Calculated properties

According to r²SCAN, Sn2Pb2GeSTe4 (Imm2) has a formation energy per atom of -0.34 eV per atom.
At the GGA-PBEsol level, Sc5SnBi4(100) surface (I4/m, tetragonal) (9.4 Å slab) shows a N(E) within ~0.2 eV of EF of 0.492 states/eV per atom.
At the PET-MAD-S 1.6 (machine-learned potential) level, the point defect V_Pd^{0} (site 2 of 4) in Ba2Pd3As3 (Immm, orthorhombic) (vs. pure elements, 32 atoms/cell) shows a formation enthalpy of 0.93 eV.
According to r²SCAN, a neutral Cu vacancy in YCu2Ga2 (I4/mmm) (25-atom cell) has a N(E) within ~0.4 eV of EF of 0.495 states/eV per atom.